First-principles data

RPBE//r²SCAN+rVV10 run on otherwise hydrogen-covered germanium (001)-(2×1) surface, reaction B2H6(g) → BH3* + BH3(g) (dissociative adsorption; one BH3 stays on the Ge atom) at the two atoms of one dimer (bare Ge and bare Si), 2.56 nm² surface cell (remark: r2SCAN+rVV10 missed its lab check on barriers; the products lie above the transition state; the saddle covers only part of the step) finished: activation barrier (from the adsorbed state) = 0.31 eV, transition-state energy (relative to the separated reactants) = 0.42 eV, overall barrier (largest rise from any state to a later one, desorption included) = 0.63 eV
rev-vdW-DF2//r²SCAN+rVV10 run on clean Ru(0001), reaction benzaldehyde → C7H5O* + H* (by C-H scission), 1.01 nm² supercell (remark: r2SCAN+rVV10 missed its lab check on barriers) finished: activation barrier (from the adsorbed state) = 0.46 eV, transition-state energy (relative to the separated reactants) = -2.88 eV
RPBE//r²SCAN+rVV10 run on alpha-cristobalite SiO2 (101) surface, single silanol coverage 4.9 /nm², reaction O-SiHCl2* + H2O + H2O → O-SiHCl(OH)* + HCl + H2O (co-reactant's ligand exchange; following O-H* + SiHCl3 → O-SiHCl2* + HCl; the grafted Si is bonded to one O of the surface), 1.63 nm² surface cell (remark: r2SCAN+rVV10 missed its lab check on barriers; a higher saddle may lie on the way) finished: activation barrier (from the adsorbed state) = 0.76 eV, transition-state energy (relative to the separated reactants) = 0.28 eV, reverse barrier (from the adsorbed products) = 0.81 eV, overall barrier (largest rise from any state to a later one, desorption included) = 0.76 eV
rev-vdW-DF2//r²SCAN+rVV10 run on clean (110) face of Al0.5Ga0.5As, reaction AsH3(g) → AsH2* + H* (dissociative adsorption; AsH2 goes to the Ga atom and H to the As atom) at two bonded surface atoms (bare Ga and bare As), 1.36 nm² surface cell (remark: r2SCAN+rVV10 missed its lab check on barriers; one random arrangement of the alloy) finished: activation barrier (from the adsorbed state) = 1.17 eV, transition-state energy (relative to the separated reactants) = 0.66 eV, reverse barrier = 1.21 eV
HSE06-D3(BJ)//r²SCAN+rVV10 run on clean wurtzite ZnO(10-10) surface, ligand transfer O* + NbF5 → O-NbF4* + F*, which hands F to a top Zn atom (originally bonded to 3 O), 1.34 nm² surface cell (remark: not checked against measurements; a higher saddle may lie on the way) finished: activation barrier (from the adsorbed state) = 0.55 eV, transition-state energy (relative to the separated reactants) = -2.30 eV, reverse barrier = 0.23 eV
r²SCAN+rVV10 run on otherwise H-covered GaN(0001), reaction NH3(g) + C2H5* → NH2* + C2H6(g) (exchange with a surface group; the molecule's H atom bonds to the surface group's C atom, and the rest of the molecule stays on the surface) at a surface Ga atom, H on three top atoms in four, a neighbouring Ga bears H, 1.05 nm² cell (remark: not checked against measurements) finished: activation barrier (from the adsorbed state) = 1.84 eV, transition-state energy (relative to the separated reactants) = -0.08 eV, reverse barrier (from the adsorbed products) = 1.05 eV
RPBE//r²SCAN+rVV10 run on bare Pt(111), reaction C5H14NSi* + H2O → SiMe3(NMe2) + OH* at a full inhibitor layer of (dimethylamino)trimethylsilane (bound by SiMe3(NMe2) → SiC5H14N* + ½ H2; 1.8 per nm²), 1.67 nm² cell (remark: r2SCAN+rVV10 missed its lab check on layers' densities and losses) finished: activation barrier (from the adsorbed state) = 1.61 eV, transition-state energy (relative to the separated reactants) = 1.81 eV, reaction energy (from the separated reactants to the adsorbed products) = 0.95 eV, reaction energy (from the separated reactants to the separated products) = -0.10 eV, desorption energy of the gaseous product = -1.05 eV
rev-vdW-DF2//r²SCAN+rVV10 run on clean (010) surface of orthorhombic NiSi (Pnma, b < a and b < c), reaction aniline → C6H6N* + H* (by C-H scission), 1.13 nm² supercell (remark: r2SCAN+rVV10 missed its lab check on barriers; the slab has a lower form) finished: activation barrier (from the adsorbed state) = 1.28 eV, transition-state energy (relative to the separated reactants) = -0.64 eV
optB88-vdW//r²SCAN+rVV10 run on amorphous HfO2 surface with an OH density of 6.7 nm⁻², reaction [C2H5O]* + Hf(OtBu)4 → OtBu* + [C2H5O]Hf(OtBu)3 (Hf(OtBu)4 = tetrakis(tert-butoxo)hafnium) at a full inhibitor layer of ethanol (bound by EtOH + OH* → C2H5O* + H2O; 5.9 per nm²), 1.19 nm² supercell (remark: not checked against measurements; crowded by its periodic images; from a constrained structure, not a true saddle; one patch of a glass that a learned potential made; the constraint may raise the top) finished: activation barrier (from the adsorbed state) = 2.96 eV
rev-vdW-DF2//r²SCAN+rVV10 run on Si(100)-(2×1), with one H on each dimer atom, reaction Si-H* + MoO2Cl2 → Si-Cl* + MoHO2Cl (ligand's swap with surface hydrogen), 1.18 nm² cell (remark: not checked against measurements) finished: activation barrier (from the adsorbed state) = 0.93 eV, transition-state energy (relative to the separated reactants) = 0.55 eV, reverse barrier (from the adsorbed products) = 0.47 eV, overall barrier (largest rise from any state to a later one, desorption included) = 0.93 eV
optB88-vdW//r²SCAN+rVV10 run on clean W(110), reaction Ru(EtCp)(NC4H4) → Ru(EtCp)* + NC4H4* (Ru(EtCp)(NC4H4) = (ethylcyclopentadienyl)(pyrrolyl)ruthenium), 1.13 nm² supercell (remark: r2SCAN+rVV10 missed its lab check on barriers; a higher saddle may lie on the way; crowded by its periodic images; the adsorbed molecule has a nearly broken bond) finished: activation barrier (from the adsorbed state) = 1.06 eV
RPBE//r²SCAN+rVV10 run on clean Rh(111), reaction Hf(NMe2)4 → Hf(NMe2)3* + NMe2* (dissociative adsorption), 0.99 nm² surface cell (remark: r2SCAN+rVV10 missed its lab check on barriers; a higher saddle may lie on the way; crowded by its periodic images; its electronic state is in doubt; r2SCAN+rVV10's magnetism here may be an artefact) finished: activation barrier (from the adsorbed state) = 0.79 eV, transition-state energy (relative to the separated reactants) = 1.12 eV, reverse barrier = 0.09 eV, overall barrier (largest rise from any state to a later one) = 1.12 eV
rev-vdW-DF2//r²SCAN+rVV10 run on otherwise clean GaAs(111)A-2×2, reaction AsH3(g) + CH3* → AsH2* + CH4(g) (exchange with a surface group; the molecule's H atom bonds to the surface group's C atom, and the rest of the molecule stays on the surface) at a surface Ga atom, H on an adjacent As, 1.66 nm² surface cell (remark: not checked against measurements) finished: activation barrier (from the adsorbed state) = 1.00 eV, transition-state energy (relative to the separated reactants) = 0.61 eV, reverse barrier (from the adsorbed products) = 1.67 eV
HSE06-D3(BJ)//r²SCAN+rVV10 run on fluorinated m-ZrO2(-111) with 18.0 F/nm², ligand transfer F* + SiCl2(CH3)2 → Cl* + SiFCl(CH3)2, which hands Cl to a top Zr atom (originally bonded to 5 F and 3 O), 1.33 nm² surface cell (remark: r2SCAN+rVV10 missed its lab check on barriers; the starting site has a lower form; the surface is metastable, as it has a lower form) finished: activation barrier (from the adsorbed state) = 1.19 eV, transition-state energy (relative to the separated reactants) = 0.46 eV, reverse barrier (from the adsorbed products) = 1.04 eV
rev-vdW-DF2//r²SCAN+rVV10 run on pristine MgO(100), etch step *Mg + *OH + HBr(g) → *Mg-Br + H2O(g) (HBr turning OH into H2O; once the site has reacted with 1 HBr), 1.41 nm² surface cell (remark: not checked against measurements; a barrierless path may exist) finished: activation barrier (from the adsorbed state) = 0.99 eV, transition-state energy (relative to the separated reactants) = 0.35 eV, reverse barrier (from the adsorbed products) = 0.02 eV, overall barrier (largest rise from any state to a later one, desorption included) = 1.20 eV
optB88-vdW//r²SCAN+rVV10 run on clean TiN(100) surface, reaction Hf(NMe2)4 → C8H23HfN4* + H* (by C-H scission, on the surface's metal atoms; Hf(NMe2)4 = tetrakis(dimethylamido)hafnium) at a full inhibitor layer of butanethiol (bound by BuSH → C4H9S* + ½ H2; 5.6 per nm²), less one molecule per cell,, 1.78 nm² supercell (remark: not checked against measurements; from a constrained structure, not a true saddle; its electronic state is in doubt; the reference layer relaxed to a lower form) finished: activation barrier (from the adsorbed state) = 3.46 eV
ωB97M-V//r²SCAN+rVV10 run on hydroxylated bixbyite Y2O3(111), with 3.1 bridging OH per nm², reaction O-H* + HfCl4 → O-HfCl3* + HCl (first ligand exchange), 1.94 nm² cell (remark: r2SCAN+rVV10 missed its lab check on barriers; a barrierless path may exist; a lower path may exist; the saddle may be that of another motion) finished: activation barrier (from the adsorbed state) = 1.66 eV, transition-state energy (relative to the separated reactants) = -2.17 eV
rev-vdW-DF2//r²SCAN+rVV10 run on clean Cu(111), reaction CHO2* + H2O → HCOOH + OH* at a full inhibitor layer of HCOOH (bound by HCOOH → CHO2* + ½ H2; 6.7 per nm²), 1.48 nm² supercell (remark: r2SCAN+rVV10 missed its lab check on layers' densities and losses; includes a rearrangement of the surface) finished: activation barrier (from the adsorbed state) = 0.40 eV
r²SCAN on r²SCAN+rVV10 geometries run on MgSiO3 (amorphous), reaction Si-O + NH3 → Si-NH2 + H-O of one molecule with one Si-O bond, at one 1.65 Å bond between the attacked Si (bonded to 4 O) and the leaving O (bonded to 1 Si and 2 Mg, at 93° and 113° to the bond), selected for its low transition state (remark: barely checked against measurements; a learned potential made the glass; other bonds change too; probably about 0.2 eV too low, to judge by coupled cluster on molecules; the search is unsure in glasses with a metal; the highest of 2 saddles; includes the molecule's move from another atom, where it may react more easily) finished: activation barrier (from the molecule's lowest state beside the bond) = 1.93 eV
ωB97M-V//r²SCAN+rVV10 run on amorphous Al2O3 with 7.2 OH per nm², reaction O-[C3H9Si]* + Mo(NtBu)2(NMe2)2 → O-Mo(NtBu)2(NMe2)* + [C3H9Si]NMe2 (Mo(NtBu)2(NMe2)2 = bis(tert-butylimido)bis(dimethylamido)molybdenum) at a full inhibitor layer of (dimethylamino)trimethylsilane (bound by SiMe3(NMe2) + H* → SiC3H9* + C2H7N; 2.7 per nm²), 1.11 nm² cell (remark: not checked against measurements; crowded by its periodic images; one patch of a glass that a learned potential made; the slab has a lower form) finished: activation barrier (from the adsorbed state) = 2.11 eV
RPBE//r²SCAN+rVV10 run on Ir(111) with 1.0 F per nm² on its terrace, etch step *IrF4 + *F → IrF5(g) (the Ir is an adatom, and takes F from the terrace), 1.02 nm² cell (remark: not checked against measurements; a higher saddle may lie on the way; other bonds change too) finished: activation barrier = 0.86 eV, reverse barrier (from the adsorbed products) = 0.35 eV
r²SCAN on r²SCAN+rVV10 geometries run on porous organosilica glass (SiCOH) with Me/Si = 2/3 (simulation cell: Si27C18O45H54), reaction Si-O + HF → Si-F + H-O of one molecule with one Si-O bond, at the bond with the most stable TS found (remark: barely checked against measurements; the glass is a bond-switching model; probably about 0.2 eV too low, to judge by coupled cluster on molecules) finished: activation barrier (from the molecule's lowest state beside the bond) = 1.12 eV
ωB97M-V//r²SCAN+rVV10 run on otherwise H-covered 4H-SiC(000-1) with bilayer steps, reaction H2O(g) → OH* + H* (dissociative adsorption; OH goes to the Si atom and H to the C atom) at an atom of a step's edge and a top atom bonded to it (bare Si and bare C), 2.62 nm² cell (remark: r2SCAN+rVV10 missed its lab check on barriers) finished: activation barrier (from the adsorbed state) = 0.20 eV, transition-state energy (relative to the separated reactants) = -0.83 eV, reverse barrier = 3.13 eV
rev-vdW-DF2//r²SCAN+rVV10 run on otherwise hydrogen-covered silicon (001)-(2×1) surface, reaction SiHCl3(g) → SiHCl2* + Cl* (dissociative adsorption; SiHCl2 goes to the As atom and Cl to the Si atom) at the two atoms of one dimer (bare Si and bare As), 2.36 nm² surface cell (remark: r2SCAN+rVV10 missed its lab check on barriers) finished: activation barrier (from the adsorbed state) = 0.87 eV, transition-state energy (relative to the separated reactants) = 0.53 eV, reverse barrier = 0.93 eV, overall barrier (largest rise from any state to a later one) = 0.87 eV